Computed values

We ran r²SCAN+rVV10 on C2H4 on the clean Ti-terminated TiN(111) surface (coverage 1.08 per nm², intact) (remark: this method missed its lab check; the slab's magnetism is unchecked; the slab's magnetism is probably much exaggerated; at best metastable, as a reacted form is lower in r2SCAN+rVV10) and found that its electronic adsorption energy ΔE_ads, exothermic negative is -2.70 eV. We ran HISS on the F-vacancy pair (F_i–V_Ga) in wurtzite gallium nitride (net spin 0 μB at charge -2 and 1 μB at charge -3) (remark: a lower electronic state was found; one charge is never the lowest (negative U); one vibration describes it poorly; from an extrapolated curve; such barriers missed their lab check, and real ones can be far lower) and found that its nonradiative electron capture barrier in the Marcus approximation, charge state -2 before capture is 0.62 eV and its Marcus-theory energy barrier to hole capture, initial charge -3 is 0.02 eV. We ran r²SCAN+rVV10 on one H2O molecule in amorphous In2O3 network (at one cell's lowest site, centred 1.82 Å from the nearest atom of the undisturbed glass, closest contact H to O 1.30 Å, at rest) (remark: a learned potential made the glass; for the intact gas, which may also react with the glass; a lower site may be missing) and found that its harmonic wavenumber ν̃ of the 7th highest guest mode in a rigid glass matrix is 520 cm-1, its harmonic wavenumber ν̃ of the 8th highest guest mode in a rigid glass matrix is 480 cm-1 and its harmonic wavenumber ν̃ of the 9th highest guest mode in a rigid glass matrix is 340 cm-1. We ran r²SCAN on one impact of a neutral 15 eV Ar atom on pristine Si0.5Ge0.5(100) in the p(2×2) asymmetric-dimer configuration (incident along the normal, aimed at a point 0.1 Å from the highest Si atom, on a line that passes 0.10 Å from Si 0.9 Å below the top and 1.97 Å from Ge 3.1 Å below the top, slab at 0 K) (remark: not checked against measurements; not converged with the k-mesh; one trajectory, not a mean) and found that its net energy change of the relaxed slab plus any departed species at rest, relative to the pristine slab and the free projectile is 2.09 eV. When Y on Mg's site in MgZnO2 [Pmc21] (an ordered alloy) is calculated with r²SCAN, the net atomic charge of Y from Bader analysis, defect charge state +1 is 2.16 e. We ran harmonic transition-state theory on optB88-vdW//rev-vdW-DF2 on the reaction SiI* + H* → HI* + Si* on Si-terminated TaSi2(10-12) precovered with 7.9 Si per nm² (1.53 nm² cell) (remark: the same calculation in rev-vdW-DF2 missed its lab check on clean surfaces' barriers; the surface itself rearranges) and found that its log10 of the forward rate constant in s⁻¹ at 200 °C, per site at unit coverages is 3.4, its log10 of the forward rate constant in s⁻¹ at 300 °C, per site at unit coverages is 5.2 and its log10 of the forward rate constant in s⁻¹ at 400 °C, per site at unit coverages is 6.5. We ran r²SCAN+rVV10 on the band of the O-H stretch of weakly hydrogen-bonded OH bonded to Si (the higher in wavenumber of 2 such; 3 modes per cell) at the reacting site before the step O-H* + MoCl5 → O-MoCl4* + HCl on α-cristobalite SiO2(101) surface with 4.9 single silanol groups per nm² (1.6 nm² cell) and found that its average length of the stretching bonds is 0.964 Å, its Cartesian interatomic force constant along the bond is 48.9 eV/Å² and its H···O hydrogen-bond length is 2.55 Å. We ran HSE on Re on the Hf site in ordered Hf0.5Zr0.5O2 [P-1, no. 2] (an ordered alloy) and found that its nearest-neighbor Re-O distance (charge state 0) is 1.95 Å, its Δr(Re) from the lattice site, q = 0 is 0.24 Å, its nearest-neighbor Re-O distance (charge state -1) is 2.00 Å, its Δr(Re) from the lattice site, q = -1 is 0.23 Å, its nearest-neighbor Re-O distance (charge state -3) is 2.03 Å and its Δr(Re) from the lattice site, q = -3 is 0.65 Å. When Cl on O's site next to Cl on O's site in Cu2O [Pn-3m] (charge -2, atom: Cu with 1 O at 2.09 Å and 6 Cu at 2.41 to 2.69 Å, bonded to the defect's own Cu) is calculated with r²SCAN ΔSCF (remark: such values missed their lab check, which had only other elements), the EB(Cu 2p) − EB(Cu 2p, perfect crystal) is -1.12 eV, the initial-state contribution to the Cu 2p core-level shift relative to the perfect crystal is -1.08 eV and the ΔEB(Cu 2p) due to final-state effects (vs. the pristine host) is -0.04 eV. We ran r²SCAN with half a core hole on an O atom (neighbours Zn at 2.00 Å (which has 4 O), In at 2.12 Å (5 O), In at 2.20 Å (4 O), Zn at 2.27 Å (5 O); 2.88 Å from the defect) at an O vacancy (charge 0; the missing O was bonded to 3 In and 1 Zn; nearest metals Zn at 1.9 Å, In at 1.9 Å, In at 2.1 Å, In at 2.3 Å and Ga at 3.3 Å) in In-Ga-Zn oxide (amorphous, 2:1:3 metal atomic ratio) (1 eV broadening, energy scale calibrated to ZnO's measured peak) (remark: such values missed their lab check; a learned potential made the glass) and found that its O K-edge XANES peak energy (peak 5 of 5) is 545.7 eV. We ran PBEsol on r²SCAN geometries on Ga diffusing by the vacancy mechanism in iridium monosilicide [Pnma, no. 62] (on Si's site, paired with a vacancy of Si, axes b < a < c) (remark: the same calculation in r2SCAN missed its lab check) and found that its Ea for diffusion at constant cv is 1.07 eV. When a surface Ti atom (bonded to 5 O, and to Cl of the adsorbate; 0.8 Å below the adsorbate-free surface's top heavy atom; one of 3 alike) beside intact adsorbed TiCl4 on TiO2(101) (anatase, clean surface) (coverage 0.86 per nm²) is calculated with r²SCAN ΔSCF on r²SCAN+rVV10 geometries (remark: its lab check passed, but had no case like this; its calibration, in a metal, may not carry over; less sure, as electrons probably drifted into a level that the hole pulls down; less sure for a transition metal in a compound), the EB(Ti 2p3/2) (adsorbate-free surface E_vac = 0, calibrated to one experimental line) is 463.37 eV.